Simulation summary

Q: What does r2SCAN+D3(BJ) give for AsP₅ (space group Cm, No. 8)?
A: The electron effective mass is 0.30 electron masses.

Q: What does rVV10 give for a free-standing 2D crystal of CuAsF₅ (space group C2/c, No. 15) (thickness 1 layer) (remark: not the ground state; doubtful)?
A: The electron effective mass is 2.47 electron masses.

Q: What does PBEsol give for SrNb₂O₆ (space group C2/m, No. 12)?
A: The electron effective mass is 1.09 electron masses.

Q: What does HSE06 give for ordered CsCaAs₀.₂₅P₀.₂₅Sb₀.₅ (space group I4mm, No. 107)?
A: The electron effective mass is 0.23 electron masses.

Task: estimate the LDA result for W₂MoS₄Te₂ (space group Cm, No. 8).
Answer: electron effective mass 0.61 electron masses

Q: What does HISS+SOC give for LaYCu₂O₄ (space group P3̄m1, No. 164)?
A: The electron effective mass is 0.75 electron masses.

Q: What does WC give for BaScTe₃ (space group C2/m, No. 12)?
A: The electron effective mass is 0.50 electron masses.

Task: estimate the LDA result for ordered YCd₀.₅Mg₀.₅AsO (space group P4̄m2, No. 115).
Answer: electron effective mass 1.17 electron masses

Q: What does vdW-DF-cx give for a sheet of GaS2 (space group P-1) (3 layers)?
A: The electron effective mass is 0.36 electron masses.

Q: What does r2SCAN give for Cs₂HgSnTe₄ (space group I4̄2m, No. 121)?
A: The electron effective mass is 0.35 electron masses.

Task: estimate the AM05 result for ordered Cs₀.₅Rb₀.₅ICl₆ (space group R3̄m, No. 166) (remark: doubtful).
Answer: electron effective mass 0.61 electron masses

Task: estimate the r2SCAN result for Ag2In2GeO6 (space group C2/m).
Answer: electron effective mass 0.39 electron masses

Task: estimate the r2SCAN result for ordered Al₀.₂₅Ga₀.₇₅SbO₄ (space group C2, No. 5).
Answer: electron effective mass 0.26 electron masses

Task: estimate the AK13 result for Si₂S₃ (space group R3̄, No. 148).
Answer: electron effective mass 0.82 electron masses

Task: estimate the WC result for CaLaGaS₄ (space group P2₁/m, No. 11).
Answer: electron effective mass 0.51 electron masses

Task: estimate the PBEsol result for ordered Ba₀.₅Sr₀.₅Bi₂O₆ (space group C2/m, No. 12).
Answer: electron effective mass 0.41 electron masses